Simulation summary

Within hybrid DFT (HSE06), KCaVO4 (#2) is found to have a formation energy from the elements of -2.67 eV/atom. Within vdW-DF3-opt2, Mo2SiO8 (#5) is found to have a mean atomic volume of 13.3 A^3/atom. Within r2SCAN+U, BaCr2VO6 (C2/m) is found to have a formation energy from the elements of -2.61 eV/atom. Cu7Ag (Fm-3m) was studied in Meep, on r2SCAN, where its 193 nm extinction ratio as a wire-grid polarizer equals 8.8 dB and its WGP transmittance at 193 nm equals 22 %.